Li<sub>4</sub>Be<sub>3</sub>Ge<sub>2</sub>O<sub>9</sub> (space group P6<sub>3</sub>cm, hexagonal)
functional: r2SCANh
calculated band gap: 7.15 eV

magnesium selenate (space group Cmcm, orthorhombic)
functional: DFT-HSE06
calculated band gap: 5.34 eV

CaBe<sub>3</sub>O<sub>4</sub> (space group P-62c, hexagonal)
functional: DFT-HSE06
calculated band gap: 5.47 eV

Pd<sub>3</sub>TlPbS<sub>2</sub> (space group R-3m, rhombohedral)
functional: DFT-r2SCAN
calculated band gap: 0.00 eV

CsRbTeS2 (space group Pmn21)
functional: DFT-HSE06
calculated band gap: 1.79 eV

ZnIBr (space group Pna21)
functional: HSEsol
calculated band gap: 4.12 eV

S6O (space group P21)
functional: r2SCAN+D4
calculated band gap: 2.51 eV

CsInSn<sub>2</sub>Te<sub>6</sub> (space group P1, triclinic)
functional: r2SCAN+rVV10
calculated band gap: 1.24 eV

TmAgTe₂ (space group P3m1, no. 156)
functional: DFT-HSE06
remark: 4f levels left out
calculated band gap: 1.74 eV

LiV<sub>3</sub>S<sub>6</sub> (space group P-1, triclinic)
functional: DFT-r2SCAN
calculated band gap: 0.00 eV

MgSn2(BO3)2 (space group R-3)
functional: DFT-HSE06
calculated band gap: 2.95 eV

KLaO<sub>2</sub> (space group R-3m, rhombohedral), start: r²SCAN
functional: GW (G₀W₀@r2SCAN)
calculated band gap: 5.85 eV

BaAu<sub>2</sub>SnS<sub>4</sub> (space group C222<sub>1</sub>, orthorhombic)
functional: DD-r2SCANH with spin-orbit coupling
calculated band gap: 1.80 eV

D022 titanium trialuminide
functional: DFT-PBE
calculated band gap: 0.00 eV
observed: TiAl3 (phase not stated): band gap = 0 eV (metallic, no gap)

ScRhBi (space group Pnma, orthorhombic)
functional: DFT-HSE06
calculated band gap: 0.00 eV

tricalcium silicate (space group R-3, rhombohedral)
functional: DFT-HSE06
calculated band gap: 6.01 eV

CsP<sub>2</sub>N<sub>3</sub>F<sub>2</sub> (space group P31m, trigonal)
functional: DFT-r2SCAN
calculated band gap: 5.48 eV

cubic cobalt(II) oxide (space group Fm-3m, cubic)
functional: r2SCAN+U
calculated band gap: 2.67 eV

ordered Hf<sub>0.5</sub>Zr<sub>0.5</sub>I<sub>2</sub> (space group P2/m, monoclinic)
functional: DFT-HSE06
calculated band gap: 0.00 eV

Cs<sub>2</sub>Ag<sub>2</sub>ZrTe<sub>4</sub> (space group C222, orthorhombic)
functional: HSE06 with spin-orbit coupling
calculated band gap: 1.95 eV

FLiBe (space group Fd-3m, cubic)
functional: DD-r2SCANH
calculated band gap: 15.88 eV

Ac<sub>2</sub>MgSb<sub>4</sub> (space group Pm, monoclinic)
functional: r2SCAN+rVV10
calculated band gap: 0.00 eV

NaNi2F6 (space group C2)
functional: r2SCAN+rVV10
calculated band gap: 0.36 eV

Ga(OH)F<sub>2</sub> (space group C2/c, monoclinic)
functional: DFT-r2SCAN
calculated band gap: 4.51 eV

HgCdSe2 (space group P3221)
functional: r2SCAN+rVV10
calculated band gap: 1.17 eV

Fe2CoRh (space group F-43m)
functional: DFT-PBE
calculated band gap: 0.00 eV

K<sub>3</sub>La<sub>3</sub>Sb<sub>4</sub> (space group I-43d, cubic)
functional: DFT-HSE06
calculated band gap: 1.17 eV

CsAuO (space group Pnma, orthorhombic)
functional: DFT-HSE06
calculated band gap: 2.46 eV

InGa3As4 (space group I-42m)
functional: DFT-r2SCAN
calculated band gap: 0.64 eV
observed: In0.25Ga0.75As (alloy, F-43m): band gap = 1.18 eV (film, strained on GaAs, optical measurement)

RbCrH<sub>4</sub> (space group R3m, rhombohedral)
functional: DFT-r2SCAN
calculated band gap: 2.61 eV

Bi<sub>2</sub>AlI<sub>5</sub> (space group P2<sub>1</sub>/m, monoclinic)
functional: DFT-HSE06
calculated band gap: 1.79 eV

Rb<sub>2</sub>ZrBr<sub>4</sub>Cl<sub>2</sub> (space group I4/mmm, tetragonal)
functional: r2SCAN+rVV10
calculated band gap: 3.03 eV